Calculated properties

Task: estimate the DFT-PBEsol result for Zr3Al3C5 (P6_3/mmc).
Answer: E_f -0.59 eV atom⁻¹

Q: What does r2SCAN+rVV10 give for the (0001) face of In2Te3 (P-3m1)?
A: The surface energy σ is 0.16 J/m².